Compound	Case	Method	Remark	Result
amorphous SiO2 surface with an OH density of 4.1 nm⁻²	tetrakis(dimethylamido)hafnium adsorbed on a full inhibitor layer of trimethoxy(propyl)silane (bound by Si(nPr)(OMe)3 + H* → SiC5H13O2* + CH4O; 2.8 per nm²), supercell area 1.45 nm², p_gas = 10 Pa	transition-state theory on optB88-vdW//r²SCAN+rVV10	not checked against measurements; one patch of a glass that a learned potential made; the slab has a lower form; with estimated vibrations	log₁₀ of the equilibrium fractional surface coverage of the undissociated molecule at 250 °C, reactions excluded -7.0
NH2/NH-terminated amorphous Si3N4 (4.3 NH2/nm², 4.3 NH/nm²)	AlCl3 adsorbed, supercell area 1.16 nm², p_gas = 10 Pa	transition-state theory on rev-vdW-DF2//r²SCAN+rVV10	not checked against measurements; one patch of a glass that a learned potential made; the slab has a lower form	log₁₀ of the equilibrium fractional surface coverage of the undissociated molecule at 250 °C, reactions excluded 0.0
clean (0001) facet of Ru	(tert-butyl)(dimethylamino)dimethylsilane adsorbed, supercell area 1.01 nm², p_gas = 10 Pa	transition-state theory on r²SCAN+rVV10	-	log₁₀ of the equilibrium fractional surface coverage of the undissociated molecule at 250 °C, reactions excluded -2.7
bare W(110)	MoCl5 adsorbed on a full inhibitor layer of acetic acid (bound by AcOH → C2H3O2* + ½ H2; 7.4 per nm²), 1.48 nm² cell, gas at 10 Pa	transition-state theory on rev-vdW-DF2//r²SCAN+rVV10	not checked against measurements; each molecule is taken to wait as the bound ion; the adsorbed precursor is ionized, so this holds only at about one per cell; with estimated vibrations	log₁₀ of the equilibrium fractional surface coverage of the undissociated molecule at 400 °C, reactions excluded -2.9
clean TiN(100)	ZrCl4 adsorbed on a full inhibitor layer of butanethiol (bound by BuSH → C4H9S* + ½ H2; 5.6 per nm²), less one molecule per cell,, supercell area 1.78 nm², p_gas = 10 Pa	transition-state theory on rev-vdW-DF2//r²SCAN+rVV10	not checked against measurements; its electronic state is in doubt; the reference layer relaxed to a lower form; with estimated vibrations	log₁₀ of the equilibrium fractional surface coverage of the undissociated molecule at 250 °C, reactions excluded -10.1
amorphous Al2O3 with 7.2 OH per nm², carrying the product of Mo(cht)(CO)3 → Mo(cht)(CO)2* + CO	H2 adsorbed, supercell area 1.11 nm², p_gas = 10 Pa	transition-state theory on r²SCAN+rVV10	not checked against measurements; one patch of a glass that a learned potential made; the slab has a lower form	log₁₀ of the equilibrium fractional surface coverage of the undissociated molecule at 250 °C, reactions excluded -7.7
amorphous HfO2 with 6.7 OH per nm²	H2O adsorbed on a full inhibitor layer of pyrrole (bound by pyrrole + OH* → C4H4N* + H2O; 3.3 per nm²), 1.19 nm² cell, gas at 10 Pa	transition-state theory on optB88-vdW//r²SCAN+rVV10	r2SCAN+rVV10 missed its lab check on layers' densities and losses; one patch of a glass that a learned potential made	log₁₀ of the equilibrium fractional surface coverage of the undissociated molecule at 250 °C, reactions excluded -3.0
bare Mo(110)	tricarbonyl(cycloheptatriene)molybdenum adsorbed on a full inhibitor layer of butylphosphonic acid (bound by BuPO3H2 → PC4H10O3* + ½ H2; 5.9 per nm²), less one molecule per cell,, 1.54 nm² cell, gas at 10 Pa	transition-state theory on r²SCAN+rVV10	not checked against measurements; the reference layer relaxed to a lower form; with estimated vibrations	log₁₀ of the equilibrium fractional surface coverage of the undissociated molecule at 250 °C, reactions excluded -9.3